Simulation summary

| Compound | Symmetry | Case | Method | Cleavage energy [J/m2] |
|---|---|---|---|---|
| 2H-NbSe2 | P63/mmc | sheet, 2 layers | r²SCAN+D3(BJ) | 0.48 |
| ordered InSe0.5S0.5 | P3m1, no. 156 | two-dimensional crystal, 3L | PBE+D3(BJ) | 0.29 |
| BiScSTe2 | R3m, no. 160 | two-dimensional crystal, 1-layer-thick film | PBE+D3(BJ) | 0.61 |
| C | R-3m, no. 166 | two-dimensional crystal, 2L | rev-vdW-DF2 | 0.39 |
| GeBi2Te4 | R-3m, no. 166 | two-dimensional crystal, 2L | r²SCAN+rVV10 | 0.30 |
| ordered In0.5Ga0.5Se | P-3m1, no. 164 | two-dimensional crystal, 1-layer-thick film | PET-OMat-S+D3(BJ) (machine-learned potential) | 0.30 |
| MgAl2H8 | P-3m1 | sheet, 3 layers | PBEsol+D3(BJ) | 0.52 |
| 1T-HfS2 | - | two-dimensional crystal, 5L | DFT (LDA) | 0.20 |